| compound | space group | system | theory | isotropic ¹⁹F hyperfine coupling a [MHz] | axial ¹⁹F hyperfine coupling b (A∥ = a + 2b) [MHz] | net spin on the atom (in its Voronoi cell) [electrons] |
|---|---|---|---|---|---|---|
| HfSiO4 | No. 141 | fluorine on the oxygen site next to yttrium on the hafnium site, charge +1, spin 1/2, about Cs symmetry, nucleus: F with 1 Si at 1.66 Å, 1 Y at 2.30 Å and 1 Hf at 2.51 Å, part of the defect, 4.33 Å from the atom with the most spin | DD-PBE0 on HSE06 geometries | -0.44 | 0.81 | 0.000 |